DFT results

beta-Si3N4 (space group P63/m), Ge on N's site, on the N site with 3 Si neighbours at a mean 1.74 Å, net spin 0 μB at charge +3 and 1 μB at charge +2, in a metastable form at charge +2 by HSE06 + one-dimensional multiphonon theory (remark: it has rearranged away from the named sites; one charge is never the lowest (negative U); the repulsion is overstated; such values missed their lab check badly, and real capture can be far faster) -> hole capture cross section by direct multiphonon emission at 300 K for the defect in charge state +2 5.1e-22 cm², hole capture cross section by direct multiphonon emission at 150 K for the defect in charge state +2 5.7e-24 cm², hole capture cross section by direct multiphonon emission at 450 K for the defect in charge state +2 3.9e-21 cm², nonradiative hole capture coefficient at 300 K, direct multiphonon emission, for a centre initially in charge state +2 5.9e-15 cm³/s, activation energy of the hole capture cross section near 300 K for charge state +2 0.14 eV
low quartz (silica), potassium in an interstitial position, net spin 1 μB at charge 0 and 0 μB at charge -1, in a metastable form at charge 0 by DD-r2SCAN + one-dimensional multiphonon theory with HSE06 coupling (remark: one charge is never the lowest (negative U); near or past the s-wave limit, so it only shows fast capture; depends on where the coupling is taken; such values missed their lab check badly, and real capture can be far faster) -> direct multiphonon electron capture cross-section at 300 K, charge state 0 3.9e-16 cm²
α-Al2O3 (space group R-3c), Br on O's site, net spin 1 μB at charge +4 and 2 μB at charge +3, in a metastable form at charge +3 by HISS + one-dimensional multiphonon theory with HSE06 coupling (remark: it has rearranged away from the named sites; one charge is never the lowest (negative U); the spin is unsure; an unsure charge correction; the repulsion is overstated; such values missed their lab check badly, and real capture can be far faster) -> hole capture cross section by direct multiphonon emission at 300 K for the defect in charge state +3 1.5e-23 cm²
hafnon (hafnium silicate), vacancy on the hafnium sublattice, net spin 1 μB at charge -3 and 0 μB at charge -4 by DD-r2SCAN + one-dimensional multiphonon theory with HSE06 coupling (remark: one charge is never the lowest (negative U); the carrier changes its orbital on the way; from an extrapolated curve; other routes probably dominate; near or past the s-wave limit, so it only shows fast capture; such values missed their lab check badly, and real capture can be far faster) -> hole capture cross section by direct multiphonon emission at 300 K for the defect in charge state -4 1.7e-15 cm²
monoclinic HfO2 (space group P21/c), Tc on Hf's site, net spin 2 μB at charge -1 and 1 μB at charge -2 by r2SCAN + one-dimensional multiphonon theory with HSE06 coupling (remark: such values missed their lab check badly, and real capture can be far faster) -> direct multiphonon electron capture cross-section at 300 K, charge state -1 1.4e-17 cm²
monoclinic zirconia, mercury substituting for zirconium, net spin 0 μB at charge 0 and 1 μB at charge -1, in a metastable form at charge -1 by HISS + one-dimensional multiphonon theory with HSE06 coupling (remark: one charge is never the lowest (negative U); near or past the s-wave limit, so it only shows fast capture; such values missed their lab check badly, and real capture can be far faster) -> direct multiphonon electron capture cross-section at 300 K, charge state 0 5.4e-14 cm²
diamond cubic Si (space group Fd-3m), Sb on Si's site next to a vacancy of Si, net spin 0 μB at charge +1 and 1 μB at charge 0 by HISS + one-dimensional multiphonon theory with HSE06 coupling (remark: the spin is unsure; such values missed their lab check badly, and real capture can be far faster) -> hole capture cross section by direct multiphonon emission at 300 K for the defect in charge state 0 6.8e-15 cm²
gallium nitride, potassium substituting for gallium, net spin 2 μB at charge 0 and 1 μB at charge -1 by DD-r2SCAN + one-dimensional multiphonon theory with HSE06 coupling (remark: the spin is unsure; from an extrapolated curve; other routes probably dominate; such values missed their lab check badly, and real capture can be far faster) -> hole capture cross section by direct multiphonon emission at 300 K for the defect in charge state -1 4.6e-17 cm²
4H-silicon carbide (space group P63mc, #186), vacancy on the carbon sublattice next to boron substituting for silicon, on the hexagonal site of C and the quasi-cubic site of Si, net spin 1 μB at charge 0 and 0 μB at charge -1 by DD-r2SCAN + one-dimensional multiphonon theory with HSE06 coupling (remark: such values missed their lab check badly, and real capture can be far faster) -> direct multiphonon electron capture cross-section at 300 K, charge state 0 2.4e-14 cm²
IGZO (space group P2/m, #10), interstitial oxygen next to hydrogen in an interstitial position, with its cations ordered, net spin 1 μB at charge 0 and 0 μB at charge -1 by r2SCAN + one-dimensional multiphonon theory with HSE06 coupling (remark: one charge is never the lowest (negative U); near or past the s-wave limit, so it only shows fast capture; such values missed their lab check badly, and real capture can be far faster) -> hole capture cross section by direct multiphonon emission at 300 K for the defect in charge state -1 5.8e-12 cm²
wurtzite ZnO (space group P63mc), Rh on Zn's site, net spin 1 μB at charge +2 and 2 μB at charge +1 by HSE06 + one-dimensional multiphonon theory (remark: other routes probably dominate; such values missed their lab check badly, and real capture can be far faster) -> direct multiphonon electron capture cross-section at 300 K, charge state +2 1.2e-15 cm², direct multiphonon electron capture cross-section at 150 K, charge state +2 8.5e-16 cm², direct multiphonon electron capture cross-section at 450 K, charge state +2 1.7e-15 cm², direct multiphonon rate coefficient for electron capture at T = 300 K into the defect with initial charge q = +2 2.7e-08 cm³/s, Eσ for electron capture near 300 K, initial charge state q = +2 0.02 eV
magnesium oxide, phosphorus substituting for oxygen, net spin 1 μB at charge +2 and 2 μB at charge +1 by r2SCAN + one-dimensional multiphonon theory with HSE06 coupling (remark: one charge is never the lowest (negative U); a lower electronic state was found; one vibration describes it poorly; other routes probably dominate; such values missed their lab check badly, and real capture can be far faster) -> direct multiphonon electron capture cross-section at 300 K, charge state +2 9.6e-18 cm²
zinc blende Si0.5Ge0.5, tantalum substituting for silicon, an ordered alloy, net spin 0 μB at charge +1 and 1 μB at charge 0, in a metastable form at charge +1 by r2SCAN + one-dimensional multiphonon theory with HSE06 coupling (remark: one charge would lose its carrier to a band; other routes probably dominate; such values missed their lab check badly, and real capture can be far faster) -> hole capture cross section by direct multiphonon emission at 300 K for the defect in charge state 0 2.4e-21 cm²
wurtzite AlN (space group P63mc), Hg on Al's site, net spin 2 μB at charge +1 and 1 μB at charge 0 by HISS + one-dimensional multiphonon theory with HSE06 coupling (remark: from an extrapolated curve; other routes probably dominate; such values missed their lab check badly, and real capture can be far faster) -> hole capture cross section by direct multiphonon emission at 300 K for the defect in charge state 0 1.8e-17 cm²
disilicon dinitride oxide (space group Cmc21, #36), aluminum substituting for silicon, net spin 1 μB at charge 0 and 0 μB at charge -1 by HISS + one-dimensional multiphonon theory with HSE06 coupling (remark: the carrier changes its orbital on the way; from an extrapolated curve; near or past the s-wave limit, so it only shows fast capture; such values missed their lab check badly, and real capture can be far faster) -> hole capture cross section by direct multiphonon emission at 300 K for the defect in charge state -1 3.6e-12 cm²
β-Ga2O3 (space group C2/m), vacancy of Ga, on the Ga site with 4 O neighbours at a mean 1.84 Å, net spin 2 μB at charge +1 and 1 μB at charge 0 by HISS + one-dimensional multiphonon theory with HSE06 coupling (remark: the same atoms are lower as another defect; one charge is never the lowest (negative U); the host also self-traps holes; such values missed their lab check badly, and real capture can be far faster) -> hole capture cross section by direct multiphonon emission at 300 K for the defect in charge state 0 2.7e-17 cm²
hexagonal lanthanum oxide (space group P-3m1, #164), vacancy on the lanthanum sublattice, net spin 0 μB at charge -1 and 1 μB at charge -2, in a metastable form at charge -2 by r2SCAN + one-dimensional multiphonon theory with HSE06 coupling (remark: one charge is never the lowest (negative U); the carrier changes its orbital on the way; one vibration describes it poorly; from an extrapolated curve; such values missed their lab check badly, and real capture can be far faster) -> direct multiphonon electron capture cross-section at 300 K, charge state -1 1.8e-16 cm²